tetragonal Cd2SiS4 (space group I-42m) by phonons at Γ and the response to a field (r²SCAN+rVV10) → static permittivity, as AMSET was given it 8.6, polar phonon's effective energy 26 meV